ZrNbSb (space group I4/mmm) | r2SCAN | length of lattice vector a: 4.119 Å | c lattice constant: 15.00 Å | density: 7.986 g/cc | mean distance to the closest neighbouring atom: 2.924 Å | shortest Sb nearest-neighbour distance: 2.925 Å | longest center-to-vertex distance in the Sb coordination polyhedron: 2.941 Å
Ag2Pb2BrCl5 (space group Cm) | HSE06 | volume: 34 A^3/atom